First-principles data

Formula, Symmetry, Theory, Remark, Ga4PAs2Sb–Al4PAs2Sb mixing energy (Cm endmembers as reference) [meV atom⁻¹]
AlGa3PAs2Sb, Cm, rev-vdW-DF2, doubtful: it includes the strain energy of another functional's geometry, -5.995